Simulation summary

Task: estimate the ωB97M(2)//PBE0-D3(BJ) result for the gas-phase reaction SiMe4 + NH3 → SiMe3(NH2) + CH4 (remark: not checked against measurements; the barrier from the reactants' complex may be much higher).
Answer: activation enthalpy at 298 K (one step, from separated reactants) 224.0 kJ/mol

Task: estimate the ωB97M-V//ωB97X-D3(BJ) result for the gas-phase protolysis TiBr4 + CH3CH(CH3)OH → Ti(CH3CH(CH3)O)Br3 + HBr (remark: this method missed its lab check on activation energies).
Answer: activation enthalpy at 298 K (from separated reactants, singlet path) 10.8 kJ/mol

Q: What does ωB97M(2)//PBE0-D3(BJ) give for the gas-phase reaction AsCl3 + H2O → AsCl2(OH) + HCl (remark: not checked against measurements; the barrier from the reactants' complex may be much higher)?
A: The activation enthalpy at 298 K (one step, from separated reactants) is 65.6 kJ/mol.

Task: estimate the r2SCAN-D4//PBE0-D3(BJ) result for the gas-phase reaction MoCl4(thf)2 + SiH4 → MoHCl3(thf)2 + SiH3Cl (thf: tetrahydrofuran) (remark: not checked against measurements; oxidative addition wasn't searched).
Answer: activation enthalpy at 298 K (one step, from separated reactants) 80.1 kJ/mol

Task: estimate the r2SCAN-D4//ωB97X-D3(BJ) result for the gas-phase oxidative addition Rh(C2H4)2(acac) + HCl → RhH(C2H4)2(acac)Cl (acac: acetylacetonate) (remark: the same calculation in ωB97M-V missed its lab check on activation energies).
Answer: activation enthalpy at 298 K (from separated reactants, singlet path) 30.6 kJ/mol

Q: What does ωB97M-V//ωB97X-D3(BJ) give for the gas-phase reaction CH3CH2SH + Si(OCH3)(OSiH3)3 → CH3OH + Si(OSiH3)3(SCH2CH3) (second reactant: a molecular model of a methoxy group; surface modeled: silica) (remark: not checked against measurements)?
A: The activation enthalpy at 298 K (from separated reactants, singlet path) is 120.1 kJ/mol.

Task: estimate the ωB97M(2)//PBE0-D3(BJ) result for the gas-phase reaction BH2Me → BH + CH4 (remark: not checked against measurements).
Answer: activation enthalpy at 298 K (one step) 401.1 kJ/mol

Q: What does CCSD(T)//ωB97X-D3(BJ) give for the gas-phase reaction MoF6 + SiH3NHSiH3 → Mo(N(SiH3)2)F5 + HF (second reactant: a molecular model of an imide bridge; surface modeled: silicon nitride) (remark: not checked against measurements; its basis overbinds saddles with such heavy atoms, so the barrier is probably too low)?
A: The activation enthalpy at 298 K (from separated reactants, singlet path) is 73.3 kJ/mol.

Task: estimate the ωB97M-V//PBE0-D3(BJ) result for the gas-phase reaction SiH2(NMe2)2 + NH3 → SiH2(NH2)(NMe2) + HNMe2 (remark: not checked against measurements; the barrier from the reactants' complex may be much higher).
Answer: activation enthalpy at 298 K (one step, from separated reactants) 104.3 kJ/mol, Gibbs energy of activation at 298 K and 1 bar (one step, from separated reactants) 155 kJ/mol, Gibbs energy of activation at 500 K and 1 bar (one step, from separated reactants) 189 kJ/mol and Gibbs energy of activation at 700 K and 1 bar (one step, from separated reactants) 222 kJ/mol

Q: What does PBE0-D3(BJ) give for the gas-phase reaction HfBr4 + H2O → HfBr3(OH) + HBr (remark: not checked against measurements; the barrier from the reactants' complex may be much higher)?
A: The activation enthalpy at 298 K (one step, from separated reactants) is 16.7 kJ/mol and the activation entropy at 298 K and 1 bar (one step, from separated reactants) is -130 J/(mol K).

Task: estimate the r2SCAN-D4//PBE0-D3(BJ) result for the gas-phase reaction Si(OMe)3(OiPr) → SiH(OMe)3 + Me2CO (remark: not checked against measurements).
Answer: activation enthalpy at 298 K (one step) 270.3 kJ/mol

Task: estimate the PW6B95-D3(BJ)//ωB97X-D3(BJ) result for the gas-phase reaction Si(CH3)2(N(CH3)2)2 + B(OH)(OSiH3)2 → Si(CH3)2(N(CH3)2)(OB(OSiH3)2) + HN(CH3)2 (second reactant: a molecular model of boron's hydroxyl; surface modeled: silica) (remark: not checked against measurements; part of the path wasn't followed, so the barrier may be higher).
Answer: activation enthalpy at 298 K (from separated reactants, singlet path) 41.8 kJ/mol

Task: estimate the ωB97M-V//ωB97X-D3(BJ) result for the gas-phase ligand exchange MoBr4 + Si2H6 → MoHBr3 + SiH3SiH2Br (remark: not checked against measurements).
Answer: activation enthalpy at 298 K (from separated reactants, triplet path) 91.7 kJ/mol

Q: What does PW6B95-D3(BJ)//ωB97X-D3(BJ) give for the gas-phase addition of H2O to Ta((CH3)3CN)(N(CH3)2)3 to give Ta((CH3)3CNH)(N(CH3)2)3(OH) (with H2O as the second reactant) (remark: not checked against measurements)?
A: The activation enthalpy at 298 K (from separated reactants, singlet path) is 15.8 kJ/mol.

Q: What does ωB97M-V//PBE0-D3(BJ) give for the gas-phase reaction BH2(NEt2) → BH3 + EtN=CHMe (remark: not checked against measurements; the saddle lies below the separated products)?
A: The activation enthalpy at 298 K (one step) is 206.0 kJ/mol, the Gibbs energy of activation at 298 K and 1 bar (one step) is 206 kJ/mol, the Gibbs energy of activation at 500 K and 1 bar (one step) is 205 kJ/mol and the Gibbs energy of activation at 700 K and 1 bar (one step) is 204 kJ/mol.

Q: What does CCSD(T)//ωB97X-D3(BJ) give for the gas-phase reaction H2O + Si(CH3)(OSiH3)3 → CH4 + Si(OH)(OSiH3)3 (second reactant: a molecular model of a methyl; surface modeled: a low-k organosilicate) (remark: not checked against measurements)?
A: The activation enthalpy at 298 K (from separated reactants, singlet path) is 180.2 kJ/mol.

Q: What does r2SCAN-D4//ωB97X-D3(BJ) give for the gas-phase reaction Si(OCH3)3(CH2CH2CH3) + Si(OH)(OSiH3)3 → Si(OCH3)2(CH2CH2CH3)(OSi(OSiH3)3) + CH3OH (second reactant: a molecular model of a lone silanol; surface modeled: silica) (remark: not checked against measurements)?
A: The activation enthalpy at 298 K (from separated reactants, singlet path) is 46.7 kJ/mol.

Task: estimate the PBE0-D3(BJ) result for the gas-phase reaction Nb(OiPr)5 → Nb(OH)(OiPr)4 + propene (remark: not checked against measurements).
Answer: activation enthalpy at 298 K (one step) 223.5 kJ/mol and activation entropy at 298 K and 1 bar (one step) -3 J/(mol K)

Task: estimate the r2SCAN-D4//PBE0-D3(BJ) result for the gas-phase reaction V(NEtMe)4 → V(NHMe)(NEtMe)3 + C2H4 (remark: not checked against measurements).
Answer: activation enthalpy at 298 K (one step) 253.5 kJ/mol

Task: estimate the ωB97M-V//ωB97X-D3(BJ) result for the gas-phase addition WOCl4 + SiH4 → WH(SiH3O)Cl4 (remark: not checked against measurements).
Answer: activation enthalpy at 298 K (from separated reactants, singlet path) 102.1 kJ/mol

Q: What does CCSD(T)//ωB97M-V give for the gas-phase reaction Al(Me-amd)(CH3)2 → AlH(CH3)2 + CH3NC(CH3)NCH2 (Me-amd: N,N'-dimethylacetamidinate) (remark: the same calculation in ωB97M-V missed its lab check on main-group barriers; the saddle lies below the separated products; a bond opens before this saddle, over an unknown barrier)?
A: The activation enthalpy at 298 K (one step) is 200.9 kJ/mol.

Q: What does r2SCAN-D4//ωB97X-D3(BJ) give for the gas-phase ligand exchange AlH(CH3)2 + SiH2Cl2 → Al(CH3)2Cl + SiH3Cl (remark: not checked against measurements)?
A: The activation enthalpy at 298 K (from separated reactants, singlet path) is -19.5 kJ/mol.

Q: What does r2SCAN-D4//PBE0-D3(BJ) give for the gas-phase reaction Ti(nPr)Cl3 → TiHCl3 + propene (remark: not checked against measurements; the saddle lies below the separated products)?
A: The activation enthalpy at 298 K (one step) is 126.5 kJ/mol.

Task: estimate the PBE0-D3(BJ)//ωB97X-D3(BJ) result for the gas-phase oxidative addition Ru(tmm)(CO)2 + HI → RuH(tmm)I(CO)2 (tmm: trimethylenemethane) (remark: the same calculation in ωB97M-V missed its lab check on activation energies; the saddle lies below the product).
Answer: activation enthalpy at 298 K (from separated reactants, singlet path) -57.6 kJ/mol

Q: What does PBE0-D3(BJ)//ωB97X-D3(BJ) give for the gas-phase reaction CH3C(O)OH + Si(NH2)(OSiH3)3 → NH3 + Si(OSiH3)3(OC(O)(CH3)) (second reactant: a molecular model of an amino group on oxide; surface modeled: silicon oxynitride) (remark: not checked against measurements)?
A: The activation enthalpy at 298 K (from separated reactants, singlet path) is -21.6 kJ/mol.

Q: What does ωB97M(2)//PBE0-D3(BJ) give for the gas-phase reaction Ge(Me-amd)2 + H2O → Ge(OH)(Me-amd) + HMe-amd (Me-amd: N,N'-dimethylacetamidinato) (remark: not checked against measurements; the barrier from the reactants' complex may be much higher)?
A: The activation enthalpy at 298 K (one step, from separated reactants) is 41.1 kJ/mol.

Task: estimate the CCSD(T)//PBE0-D3(BJ) result for the gas-phase reaction BiH3 + NH3 → BiH2(NH2) + H2 (remark: not checked against measurements; the barrier from the reactants' complex may be much higher).
Answer: activation enthalpy at 298 K (one step, from separated reactants) 181.7 kJ/mol

Task: estimate the ωB97M(2)//PBE0-D3(BJ) result for the gas-phase reaction Ru(dmap)3 + H2O → Ru(OH)(dmap)2 + Hdmap (dmap: 1-dimethylamino-2-propoxo) (remark: not checked against measurements; the saddle lies below the separated products; the reactants first form a complex; the barrier from the reactants' complex may be much higher).
Answer: activation enthalpy at 298 K (one step, from separated reactants) -9.4 kJ/mol

Task: estimate the ωB97M(2)//PBE0-D3(BJ) result for the gas-phase reaction Al(CH3CH(CH2)CH3)2F → AlH(CH3CH(CH2)CH3)F + CH3C(CH2)CH3 (remark: the same calculation in ωB97M-V missed its lab check on main-group barriers).
Answer: activation enthalpy at 298 K (one step) 121.4 kJ/mol

Q: What does PBE0-D3(BJ) give for the gas-phase reaction Te(OEt)2 → Te(OH)(OEt) + C2H4 (remark: not checked against measurements)?
A: The activation enthalpy at 298 K (one step) is 237.5 kJ/mol and the activation entropy at 298 K and 1 bar (one step) is 19 J/(mol K).

Task: estimate the ωB97M-V//PBE0-D3(BJ) result for the gas-phase reaction AlEt2Cl + H2O → AlEtCl(OH) + C2H6 (remark: not checked against measurements; the reactants first form a complex; the barrier from the reactants' complex may be much higher).
Answer: activation enthalpy at 298 K (one step, from separated reactants) -14.1 kJ/mol, Gibbs energy of activation at 298 K and 1 bar (one step, from separated reactants) 32 kJ/mol, Gibbs energy of activation at 500 K and 1 bar (one step, from separated reactants) 64 kJ/mol and Gibbs energy of activation at 700 K and 1 bar (one step, from separated reactants) 95 kJ/mol

Q: What does CCSD(T)//PBE0-D3(BJ) give for the gas-phase reaction ZrF4 + H2O → ZrF3(OH) + HF (remark: not checked against measurements; the saddle lies below the separated products; the barrier from the reactants' complex may be much higher)?
A: The activation enthalpy at 298 K (one step, from separated reactants) is 4.0 kJ/mol.